DFT results

LDA gives the Sn2SiC (11-20) surface [R3m] (film thickness 5.8 Å) a WF of 4.77 eV. r²SCAN predicts that the D023 HfAl3 (100) surface [I4/mmm] (film thickness 5.9 Å) has a WF of 4.43 eV. optB86b-vdW predicts that the L12 Au3Ag (111) surface (film thickness 9.4 Å) has a WF of 5.17 eV. PBE gives the (11-20) surface of LaY [R3m] (7.4 Å film) a WF of 2.82 eV. PBE gives the (001) surface of NiFe [Cccm] (6.2 Å film) a WF of 4.25 eV. r²SCAN predicts that a film, in (100) orientation, of Al2Cu (ca. 9 Å thick, outermost aluminum exchanged for iridium) has a WF of 4.96 eV. r2SCAN+rVV10 gives the TiGeSi (001) surface [C2/c] (film thickness 6.5 Å) a WF of 4.05 eV. PBEsol predicts that a film, in (11-20) orientation, of CaSi2 (ca. 10 Å thick, outermost calcium exchanged for lanthanum) has a WF of 3.78 eV. PW91 predicts that the PdNiGeSi (100) surface [Pmn2_1] (film thickness 7.0 Å) has a WF of 4.57 eV. optB88-vdW gives an ultrathin sheet of Sc2SeTe2 [R-3m] (3-layer slab) a WF of 5.22 eV. PBEsol gives the Mn2CdSi (110) surface [P4/mmm] (film thickness 5.8 Å) a WF of 4.43 eV. PBE predicts that the (010) surface of Hf2TiN3 [Immm] (4.5 Å film) has a WF of 2.68 eV.